AgGa4Se7 (space group Pmn21, #31) was studied in r²SCAN+rVV10, where its mean Bader effective charge QB of Ag equals 0.32 e, its mean Bader effective charge QB of Ga equals 1.06 e and its mean Bader effective charge QB of Se equals -0.65 e. Within r2SCAN, EuGa2As2O7 (space group R32) is found to have an abs(CQ) for Ga of 16.2 MHz, a highest Ga NQR frequency of 8.10 MHz, an EFG Vzz (As) of -25.6 ×10²¹ V/m², an electric field gradient asymmetry η at the arsenic nucleus of 0.00, an abs(CQ) for As of 193 MHz and a highest As NQR frequency of 96.3 MHz.